Calculated properties

1. clean TiN(100), (cyclopentadienyl)trimethoxohafnium adsorbed, cell footprint 1.16 nm²: transition-state theory on r2SCAN+rVV10 (remark: not checked against measurements; crowded by its periodic images) Arrhenius E_des for intact molecular desorption at 250 °C 3.32 eV, lg(A/s⁻¹) for desorption of the undissociated molecule, T = 250 °C 22.9, log10 of the rate coefficient for molecular desorption in s⁻¹ at 150 °C -16.7, log10 of the rate coefficient for molecular desorption in s⁻¹ at 250 °C -9.1, log10 of the rate coefficient for molecular desorption in s⁻¹ at 350 °C -4.0, log10 of the rate coefficient for molecular desorption in s⁻¹ at 450 °C -0.3